First-principles data

TaRh5 in Cmmm, #65 was studied in HSE06, where its V/N equals 14.1 Å3/atom.

Within SevenNet-l3i5 (machine-learned potential), Na3SF in Pm-3m, #221 is found to have a V/N of 17.1 Å3/atom.

Ca4La4Sb3As in Amm2 was studied in MACE-MPA-0 (machine-learned potential), where its V/N equals 30.8 Å3/atom.

KBe4As3 in P4/mmm, #123 was studied in r2SCAN, where its V/N equals 17.4 Å3/atom.